| Crystal | Case | Method | Remark | Isotropic component of the ¹⁷⁷Hf hyperfine tensor [MHz] | b(¹⁷⁷Hf) in A∥ = a + 2b [MHz] |
|---|---|---|---|---|---|
| ferroelectric orthorhombic hafnium dioxide | O_i defect, charge -1, spin 1/2, about C1 symmetry, nucleus: Hf with 8 O at 2.05 to 2.32 Å, 4.31 Å from the atom with the most spin | HSE | this charge is never the stable one; the electron may be partly the host's own; the isotropic part lacks core polarization | 9.89 | 3.95 |